Calculated properties

SrLaNiRuO6 [Cm] by r2SCAN -> modulus of rigidity 58 GPa, elastic modulus 156 GPa